Simulation summary

compound  case  theory  remark  E_ad (negative values indicate attraction to the surface) [eV]
O3 on amorphous SiO2 carrying OSiMe3 and OH at 2.1 and 2.1 per nm², respectively  molecularly adsorbed at 0.69 per nm²  RPBE-D3//r²SCAN+rVV10  not checked against measurements; one small patch, and a learned potential made the glass; the surface is metastable, as it has a lower form; at best metastable, as a reacted form is lower in r2SCAN+rVV10  -0.14